Computed values

DFT (LDA) run on WMoS4 (space group No. 59), nanosheet, 3-layer slab finished: electron affinity = 4.3 eV
DFT-PBE run on (11-20)-oriented B2NP surface (space group No. 160), thickness t = 8.7 Å finished: electron affinity = 4.6 eV
DFT-PBEsol run on HfTaZrN3 (space group P3m1) finished: density of states within about 0.4 eV of the Fermi level = 0.342 states/eV per atom
DFT-PBE run on Sr2CuO3 (space group Immm), (001) surface, 6.4 Å film finished: surface energy = 0.6 J/m²